DFT results

compound; system; theory; remark; mean linear lattice strain if the cell were freed [%]; lattice strain along c if the cell were freed [%]; lattice strain perpendicular to c if the cell were freed [%]; linear lattice strain per dopant density [Å³]; theoretical change in the band gap from the dopants' lattice strain alone [eV]
InGaZnO4 (R3m) with Ge on 25% of the Zn sites (3.1×10²¹ cm⁻³); crystal with Ga and Zn in separate layers, periodic array of neutral dopants, at the undoped r2SCAN lattice; r2SCAN meta-GGA; not checked against measurements; 0.791; 1.133; 0.620; 2.58; -0.100